Computed values

Task: estimate the r2SCAN+rVV10 result for the reaction CH3* + H* → CH4(g) (recombinative desorption) at two bonded surface atoms (In-CH3 and P-H) on otherwise clean (110)-oriented InP surface (1.47 nm² cell).
Answer: QTAIM (Bader) charge of the reacting P atom at the transition state -0.78 e, QTAIM (Bader) charge of the reacting In atom at the transition state 1.02 e, QTAIM (Bader) charge of the reacting H atom at the transition state 0.07 e and QTAIM (Bader) charge of the reacting C atom at the transition state -0.39 e